Calculated properties

SevenNet-0 (machine-learned potential) predicts that Zn2PtGa (space group F-43m, #216) has a C11 of 97.43 GPa, a C12 of 126.1 GPa and a C44 of 18.13 GPa.
SCAN gives Mg3Cu5 (space group C222, #21) (remark: doubtful: it includes the strain energy of another functional's geometry) an E_form of -0.06 eV atom⁻¹.
PBE+D3(BJ) gives AgBiCl4 (space group C2/m) an E_form of -0.88 eV atom⁻¹.
r²SCAN+rVV10 predicts that Al3As2Sb (space group P3m1) has a calculated Eg (direct) of 1.182 eV.
MACE-MPA-0 (machine-learned potential) gives Zr4Ti3N7 (space group C2/m, #12) (+2% biaxial strain parallel to (001)) a volume of 11.4 Å^3/atom.
GGA-PBEsol predicts that rock salt silver fluoride (space group Fm-3m, #225) has a mean carrier speed at the Fermi energy of 2.144 10⁵ m/s, a C11 of 86.85 GPa, a C12 of 72.14 GPa and a C44 of -6.99 GPa.
GGA-PBEsol predicts that TaW2 (space group I4/mmm, #139) has a basal-plane resistivity scaling figure of merit (ρ0λ) of 9.241 10⁻¹⁶ Ω m² and a ρλ figure of merit for c-axis transport of 10.75 10⁻¹⁶ Ω m².
r²SCAN predicts that LaPbAlNbO6 (space group F-43m) has a near-Fermi-level density of states (DOS, window half-width ≈ 0.2 eV) of 0.536 states/eV per atom.
rVV10 predicts that InGa2P3 (space group I-4m2, #119) has an electron effective mass m* of 0.08 m0.
GGA-PBE predicts that Mn3Fe3Sn2 (space group P-6m2, #187) (-1.5% biaxial strain parallel to (0001)) has a unit cell dimension a of 5.396 angstrom, a unit cell dimension c of 4.313 angstrom, a ρ of 8.701 g/cc, an avg. NN distance rNN of 2.515 angstrom, a shortest Sn–X distance (X in the first shell) of 2.701 angstrom and a longest center-to-vertex distance in the Sn coordination polyhedron of 2.752 angstrom.
revTPSS predicts that Hf2ZrC3 (space group C2/m) (remark: doubtful: it includes the strain energy of another functional's geometry) has a ΔE vs. P2/m order of -1.179 meV atom⁻¹.
MACE-MPA-0 (machine-learned potential) predicts that CsRu2O6 (space group Fd-3m) has an E_form of -1.22 eV atom⁻¹.
PBE+D3(BJ) gives epsilon-gallium telluride (remark: doubtful: the gap is so narrow that the bands may be inverted) an electron effective mass m* of 0.35 m0.
GGA-PBEsol predicts that LaLuIn2O6 (space group I-42m, #121) has a volume of 13.3 Å^3/atom.
MS2 predicts that YSc2InN4 (space group Pmm2, #25) (+0.8% biaxial strain parallel to (001)) has a calculated Eg (direct) of 1.060 eV.
GGA-PBE predicts that PbS2 (lead(IV) sulfide) (space group I4/mcm, #140) (+1% biaxial strain parallel to (100)) has a volume of 24.4 Å^3/atom.
TPSS gives WNbIr2O8 (space group Pmmm, #47) (remark: doubtful: it includes the strain energy of another functional's geometry) an E_form of -1.51 eV atom⁻¹.
GGA-PBE gives Ti2IrPtSi4 (space group Pm, #6) (+1% strain applied along the [010] axis) a unit cell dimension a of 4.666 angstrom, a b-axis lattice constant of 3.888 angstrom, a unit cell dimension c of 6.480 angstrom, a ρ of 8.412 g/cc, an avg. NN distance rNN of 2.407 angstrom and a shortest Ti–X distance (X in the first shell) of 2.381 angstrom.
GGA-PBE gives TaNbO4 (space group P2_1/c, #14) a near-Fermi-level density of states (DOS, window half-width ≈ 0.4 eV) of 0.437 states/eV per atom.
GGA-PBEsol predicts that HfZrTiSe6 (space group P3m1, #156) (remark: doubtful) has a near-Fermi-level density of states (DOS, window half-width ≈ 0.2 eV) of 0.468 states/eV per atom.
rVV10 gives cubic lead titanate (Pmmm initial structure) (remark: doubtful: it includes the strain energy of another functional's geometry) an E_form of -2.54 eV atom⁻¹. When PbTiO3 (distorted CaTiO3 type, P4mm) is measured, the formation enthalpy is -286.5 kcal/mol, or -2.485 eV/atom (298 K).
GGA-PBE predicts that LaScAl2O6 (space group R32, #155) has a unit cell dimension a of 5.296 angstrom, a unit cell dimension c of 13.00 angstrom, a ρ of 5.267 g/cc and an avg. NN distance rNN of 1.977 angstrom.
GGA-PBEsol gives MgNiCr4O8 (space group F-43m, #216) (+2.4% biaxial strain parallel to (111)) (remark: doubtful: a reported test of magnetic order or of stability may not show what is said of it) a magnetic moment per atom of 0.93 μB per atom.
GGA-PBEsol predicts that an atomically thin sheet of TiS2 (titanium disulfide) has an E_form of -1.44 eV atom⁻¹.